TiWPtAl₃ [Amm2], -3% uniaxial deformation along [010], cell otherwise fixed / PBEsol+DMFT / largest lasting moment of a d shell in the paramagnet 0.079 μB / largest instantaneous moment of a d shell 1.601 μB / mass enhancement of the quasiparticles 1.075
Co₃NiMn₄ [Im3̄m] / PBEsol+DMFT / largest lasting moment of a d shell in the paramagnet 3.365 μB / largest instantaneous moment of a d shell 3.561 μB
BaAuNiGa [R3m] / PBEsol+DMFT / largest lasting moment of a d shell in the paramagnet 0.118 μB / largest instantaneous moment of a d shell 0.960 μB / mass enhancement of the quasiparticles 1.221
NiAuSn [I4/mmm] / PBEsol+DMFT / largest lasting moment of a d shell in the paramagnet 0.115 μB / largest instantaneous moment of a d shell 0.968 μB / mass enhancement of the quasiparticles 1.368
MgHfNiZn [F-43m], on the lattice of MgHfPtZn / PBEsol+DMFT / largest lasting moment of a d shell in the paramagnet 0.099 μB / largest instantaneous moment of a d shell 1.000 μB / mass enhancement of the quasiparticles 1.173
MnAlSi [P4/nmm] / PBEsol+DMFT / largest lasting moment of a d shell in the paramagnet 1.754 μB / largest instantaneous moment of a d shell 2.449 μB
CoSnCl₅F [P1], external pressure of 2 GPa / PBEsol+DMFT / largest lasting moment of a d shell in the paramagnet 2.949 μB / largest instantaneous moment of a d shell 2.962 μB
γ′-Ni₃Al [Pm3̄m], +2% uniaxial deformation along [001], cell otherwise fixed / PBEsol+DMFT / largest lasting moment of a d shell in the paramagnet 0.159 μB / largest instantaneous moment of a d shell 1.004 μB / mass enhancement of the quasiparticles 1.688
YMnFeGe₂ [I4̄m2] / PBEsol+DMFT / largest lasting moment of a d shell in the paramagnet 2.961 μB / largest instantaneous moment of a d shell 3.256 μB
Hg₄MnSe₂Te₃ [Imm2] / PBEsol+DMFT (remark: not the ground state) / largest lasting moment of a d shell in the paramagnet 4.794 μB / largest instantaneous moment of a d shell 4.817 μB
WVS2Se2 [P3m1] / PBEsol+DMFT / largest lasting moment of a d shell in the paramagnet 0.527 μB / largest instantaneous moment of a d shell 1.846 μB / mass enhancement of the quasiparticles 1.494
stannite Ag₂CoSnS₄, ε_biax = -0.8% in the (100) plane / PBEsol+DMFT / largest lasting moment of a d shell in the paramagnet 2.836 μB / largest instantaneous moment of a d shell 2.877 μB